First-principles data

We ran PET-OMat-S (machine-learned potential) on a neutral vacancy on the gold sublattice (site 5 of 5) in Au$_{5}$In$_{6}$Sb$_{4}$ (P1, No. 1) (30-atom supercell, referenced to the pure elements) and found that its energy of formation is 0.98 eV. When a substitutional palladium impurity at the iridium site (14-fold site) in B$_{2}$Ir$_{5}$Mg$_{2}$Zn (P4/mbm, No. 127) (1 out of 20) is calculated with DFT-r2SCAN, the unit-cell parameter a is 9.399 Å, the lattice constant c is 2.919 Å, the average distance from the dopant site to its 2 nearest neighbors is 2.247 Å and the change in cell volume per atom is 0.196 %. We ran PBEsol+D3(BJ) on the AlCu$_{2}$ (11$\bar{2}$0) surface (P$\bar{3}$m1, No. 164) (8.2 Å thick film) (remark: doubtful: it includes the strain energy of another functional's geometry) and found that its surface energy per unit area is 2.28 J m-2. When In$_{2}$NiPd (Fm$\bar{3}$m, No. 225) is calculated with DFT-PBEsol (remark: without LO-TO splitting), the top zone-centre optical mode is 160 cm^-1. When the ErPt (010) surface (Pnma, No. 62) (4.4 Å thick film) is calculated with DFT-PBEsol, the average DOS within approximately ±0.2 eV of the Fermi level is 3.918 states/eV per atom, the spin polarization around the Fermi energy is -87.90 % and the largest atomic spin magnetic moment is 2.536 μB. We ran rev-vdW-DF2 on a neutral sulfur-on-selenium antisite defect in a sheet of NbS$_{3}$SeW (36-atom supercell, referenced to the pure elements) (remark: doubtful: it includes the strain energy of another functional's geometry) and found that its energy of formation is -0.67 eV. We ran DFT-HSE06 on the BaGe$_{2}$Mn$_{2}$ (100) surface (I4/mmm, No. 139) (4.0 Å thick film) and found that its net spin moment is 1.60 Bohr magnetons per atom. We ran DFT-PBEsol on Mg$_{6}$SSe$_{5}$ (C2/m, No. 12) and found that its V/N is 19.7 Å³/atom. We ran DFT-PBEsol on the In$_{3}$Pd$_{2}$ (11$\bar{2}$0) surface (P$\bar{3}$m1, No. 164) (4.5 Å thick film) and found that its surface energy per unit area is 0.97 J m-2. We ran DFT-PBEsol on a neutral vacancy on the nickel sublattice (site 5 of 7) in CoGe$_{4}$Ni$_{7}$ (Pm, No. 6) (24-atom supercell, referenced to the pure elements) and found that its energy of formation is 0.78 eV. We ran PET-OMat-S (machine-learned potential) on Ni$_{3}$PtSi$_{4}$Ta$_{4}$ (P$\bar{4}$3m, No. 215) and found that its G$_{H}$ is 57.88 GPa, its VRH Young's modulus is 156.9 GPa, its highest Γ-point phonon frequency of the simulation cell is 351.1 cm^-1, its enthalpy of mixing ΔH$_{mix}$ from the F$\bar{4}$3m end members TaPtSi and TaNiSi is -5.804 meV/atom, its VRH Poisson's ratio is 0.356 and its polycrystalline longitudinal sound velocity is 4.942 km/s. We ran DFT-HSE06 on the (100) surface of orthorhombic BeSiN2 (Pna21) (10.0 Å film) and found that its surface energy per unit area is 2.60 J m-2.